First-principles data

According to r2SCAN, Se$_{7}$TeZn$_{8}$ (F$\bar{4}$3m, #216) has a K$_{0}$ of 63 GPa.
At the r2SCAN level, Mn2Fe7 (P-3m1) shows a K$_{0}$ of 140 GPa.
At the r2SCAN level, SnTe$_{4}$Y$_{5}$ (I4/m, #87) shows a K$_{0}$ of 63 GPa.
At the r2SCAN level, LaO$_{11}$Ta$_{3}$Zr (C2, #5) shows a K$_{0}$ of 173 GPa.
At the r2SCAN level, As$_{3}$Ni$_{5}$Sr (Cmcm, #63) shows a K$_{0}$ of 133 GPa.
According to r2SCAN, BBaCuGdO$_{5}$ (P4bm, #100) has a K$_{0}$ of 119 GPa.
According to r2SCAN, FeSi$_{2}$Ti$_{2}$ (C2/m, #12) has a K$_{0}$ of 149 GPa.
According to r2SCAN, Ca$_{3}$Sn$_{5}$ (Cmcm, #63) has a K$_{0}$ of 40 GPa.
According to r2SCAN, TbZrPt6 (Fm-3m) has a K$_{0}$ of 215 GPa.
At the r2SCAN level, AlGeRe (P4/nmm, #129) shows a K$_{0}$ of 206 GPa.
At the r2SCAN level, MoPZr (P$\bar{6}$2m, #189) shows a K$_{0}$ of 206 GPa.
At the r²SCAN+rVV10 level, In$_{4}$PtSr (Cmcm, #63) shows a K$_{0}$ of 65 GPa.
At the PBEsol level, Mo$_{5}$Nb$_{6}$Pt (Immm, #71) shows a K$_{0}$ of 236 GPa.
At the r2SCAN level, Bi$_{2}$NiSc$_{4}$ (I4/mcm, #140) shows a K$_{0}$ of 61 GPa.
According to r2SCAN, CaN$_{3}$Ta$_{2}$ (P6$_{3}$/mcm, #193) has a K$_{0}$ of 267 GPa.
According to r2SCAN, Ge$_{4}$HoRh$_{6}$ (P$\bar{6}$m2, #187) has a K$_{0}$ of 199 GPa.
At the r²SCAN+U level, GeNi$_{4}$O$_{8}$Ti (F$\bar{4}$3m, #216) shows a K$_{0}$ of 201 GPa.
At the r²SCAN+rVV10 level, Sb4Te3Se3 (Cm) shows a K$_{0}$ of 32 GPa.
According to r²SCAN+U, FeNa$_{6}$O$_{4}$ (Cmc2$_{1}$, #36) has a K$_{0}$ of 59 GPa.
At the r²SCAN+rVV10 level, Cu$_{2}$La$_{3}$Sn$_{2}$ (Immm, #71) shows a K$_{0}$ of 63 GPa.
At the r2SCAN level, Hf$_{2}$N$_{4}$Ti$_{3}$ (P$\bar{3}$m1, #164) shows a K$_{0}$ of 242 GPa.
At the r²SCAN+U level, zircon-type yttrium orthovanadate shows a K$_{0}$ of 139 GPa. In the lab, YVO4 (I41/amd) shows a bulk modulus of 138 GPa.
At the r2SCAN level, Ag$_{7}$Pd (Fm$\bar{3}$m, #225) shows a K$_{0}$ of 113 GPa.
At the r2SCAN level, TiP$_{2}$ (titanium diphosphide) (Pnma, #62) shows a K$_{0}$ of 137 GPa.